Within r²SCANh, Hf8Si(CN2)3N10 (C2/m) (treated as non-magnetic) is found to have a V/N of 13 Å³/atom.
Within RPBE, the (110) facet of TiTaC2 (P4/mmm) is found to have a H adsorption energy (RPBE) of 0.22 eV, an OH adsorption energy (RPBE) of -0.294 eV and a ΔE(*H) − ΔE(*OH) (GGA-RPBE) of 0.51 eV.
YInO3 (R-3) was studied in r2SCAN meta-GGA, where its crystal density equals 6.13 g/cm³, its energy relative to the most stable decomposition products equals 53 meV/atom and its crystal binding energy relative to isolated atoms equals 5.82 eV/atom.
Within r²SCAN+rVV10, LaNi3B (Imma) is found to have a bulk modulus B of 132 GPa.
Within r2SCAN meta-GGA, the (101) facet of chalcopyrite CdSiP2 (remark: perhaps lowered by a distortion) is found to have a surface energy σ of 1.0 J/m^2.
The (011) surface of Fe5Pt6Ge (Immm) was studied in r2SCAN meta-GGA, where its surface energy σ equals 1.7 J/m^2.
Cs2Zn3Te4 (Ibam) was studied in r2SCAN meta-GGA, where its heat of formation equals -0.9 eV/atom.
The (111) facet of Ca3As4 (Fdd2) was studied in r²SCAN+rVV10, where its surface energy σ equals 0.7 J/m^2.